Computed values

surface reaction HCOOH_ads → HCO_ads + OH_ads on Ru(10$\bar{1}$5) with an O precoverage of 8.9 × 10¹⁴ atoms/cm², simulation cell of 1.35 nm² in the surface plane | harmonic transition-state theory on optB88-vdW//rev-vdW-DF2 (remark: the same calculation in rev-vdW-DF2 missed its lab check on clean surfaces' barriers; the barrier may be too high, as the path starts above the reactants' lowest state; the layer rearranges into a higher form than its reference, and a lower one may exist; the search may have missed a lower arrangement of the layer) | lg(k$_{fwd}$/s⁻¹) at 200 °C -0.2 | lg(k$_{fwd}$/s⁻¹) at 300 °C 2.0 | lg(k$_{fwd}$/s⁻¹) at 400 °C 3.6
(Li, Y)-codoped ZnO in the rocksalt structure (8.33% and 8.33% of cation sites, respectively), relaxed lattice parameters and positions (zero stress), one Zn$_{40}$Li$_4$Y$_4$O$_{48}$ SQS, no configurational averaging | r2SCAN+rVV10 | effective CN of Zn 5.8 | average bond length l$_{av}$ of Zn 2.131 Å | effective CN of Y 5.9 | average bond length l$_{av}$ of Y 2.226 Å | effective CN of Li 5.2 | average bond length l$_{av}$ of Li 2.155 Å
reaction SiH3N(CH3)2* → N(CH3)2* + SiH3* on Si-terminated PtSi(011) (axes b < a < c) precovered with 5.1 F per nm², simulation cell of 1.58 nm² in the surface plane | harmonic transition-state theory on optB88-vdW//rev-vdW-DF2 (remark: the same calculation in rev-vdW-DF2 missed its lab check on clean surfaces' barriers; the surface itself rearranges; the layer rearranges into a higher form than its reference, and a lower one may exist; may be too fast, as any rise to the separated fragments isn't counted) | lg(k$_{fwd}$/s⁻¹) at 200 °C 2.3 | lg(k$_{fwd}$/s⁻¹) at 300 °C 3.9 | lg(k$_{fwd}$/s⁻¹) at 400 °C 5.1
amorphous In$_2$O$_3$ (a-In$_2$O$_3$), O atom (bonded to 4 In at 2.12 to 2.24 Å), quenched, defect-free, sample ID 7 | LAK on r2SCAN geometries (remark: such values missed their lab check; a learned potential made the glass) | NQCC C_Q for ¹⁷O -1.47 MHz